DFT results

When ScBiSe<sub>3</sub> (P2<sub>1</sub>/m) is calculated with GGA-PBEsol, the hole effective mass (harmonic mean over directions) is 0.455 m0.